Calculated properties

With r2SCAN+U+rVV10, we obtain for FeI6LiTi [C2] an atomic volume of 33.0 A^3/atom.